Computed values

Task: estimate the r2SCAN result for Ba2 Ga6 Pd1 Pt1 (R3̄m).
Answer: absorption cross section per unit volume of a small sphere in water from 400 to 700 nm 13 μm²/μm³ and absorption cross section per unit volume of a small sphere in water from 700 to 1350 nm 3.4 μm²/μm³

Q: What does r2SCAN give for Cu3 Ru1 S4 (I4̄2m)?
A: The absorption cross section per unit volume of a small sphere in water from 400 to 700 nm is 37 μm²/μm³ and the absorption cross section per unit volume of a small sphere in water from 700 to 1350 nm is 4.7 μm²/μm³.

Q: What does r2SCAN give for Sr3Zn9Al2 (Immm)?
A: The absorption cross section per unit volume of a small sphere in water from 400 to 700 nm is 15 μm²/μm³ and the absorption cross section per unit volume of a small sphere in water from 700 to 1350 nm is 3.8 μm²/μm³.

Q: What does r2SCAN give for Al1 Mg2 Ru1 (P4mm)?
A: The absorption cross section per unit volume of a small sphere in water from 400 to 700 nm is 16 μm²/μm³ and the absorption cross section per unit volume of a small sphere in water from 700 to 1350 nm is 5.4 μm²/μm³.

Task: estimate the r2SCAN result for La1 P1 Pd1 (P6̄m2).
Answer: absorption cross section per unit volume of a small sphere in water from 400 to 700 nm 13 μm²/μm³ and absorption cross section per unit volume of a small sphere in water from 700 to 1350 nm 1.8 μm²/μm³

Q: What does r2SCAN give for Ni4 Si4 Sr1 (P4₂/nmc)?
A: The absorption cross section per unit volume of a small sphere in water from 400 to 700 nm is 16 μm²/μm³ and the absorption cross section per unit volume of a small sphere in water from 700 to 1350 nm is 5.8 μm²/μm³.

Q: What does r2SCAN give for Hf4SbAs2P (P-6m2)?
A: The absorption cross section per unit volume of a small sphere in water from 400 to 700 nm is 18 μm²/μm³ and the absorption cross section per unit volume of a small sphere in water from 700 to 1350 nm is 5.0 μm²/μm³.

Q: What does r2SCAN give for Al3 La2 Pt4 Zn1 (P4̄m2)?
A: The absorption cross section per unit volume of a small sphere in water from 400 to 700 nm is 24 μm²/μm³ and the absorption cross section per unit volume of a small sphere in water from 700 to 1350 nm is 6.0 μm²/μm³.

Q: What does r2SCAN give for cubic BaPbO3 (Pm-3m)?
A: The absorption cross section per unit volume of a small sphere in water from 400 to 700 nm is 6.4 μm²/μm³ and the absorption cross section per unit volume of a small sphere in water from 700 to 1350 nm is 4.7 μm²/μm³.

Task: estimate the r2SCAN result for Ag5 Mg1 Sc6 (Immm).
Answer: absorption cross section per unit volume of a small sphere in water from 400 to 700 nm 26 μm²/μm³ and absorption cross section per unit volume of a small sphere in water from 700 to 1350 nm 10 μm²/μm³

Q: What does r2SCAN give for Ge3 Nb4 W1 (I4/mcm)?
A: The absorption cross section per unit volume of a small sphere in water from 400 to 700 nm is 11 μm²/μm³ and the absorption cross section per unit volume of a small sphere in water from 700 to 1350 nm is 4.0 μm²/μm³.

Q: What does r2SCAN+rVV10 give for Ag2 Sb2 Sr1 (P4/nmm)?
A: The absorption cross section per unit volume of a small sphere in water from 400 to 700 nm is 13 μm²/μm³ and the absorption cross section per unit volume of a small sphere in water from 700 to 1350 nm is 11 μm²/μm³.